In1 Sb5 Te9 in P31m, No. 157 | mBEEF (remark: doubtful: the gap is so narrow that the bands may be inverted) | me* 0.24 m0
Cr1 P2 (100) surface in C2/m, No. 12, d_slab = 14.1 Å | r2SCAN | density of electronic states g(E) within roughly 0.2 eV on either side of the Fermi level 0.354 states/eV per atom
Bi1 Se5 Y6 (010) surface in C2/m, No. 12, d_slab = 18.4 Å | PBEsol | vacuum work function 2.85 eV
Ir1 O2 in P42/mnm, No. 136, Re atom occupying an Ir lattice site, substitution level 1/8 | PBEsol | density of electronic states g(E) within roughly 0.4 eV on either side of the Fermi level 0.467 states/eV per atom | spin polarisation near the Fermi level -2.08 % | maximum spin magnetic moment on a single atom 0.320 Bohr magnetons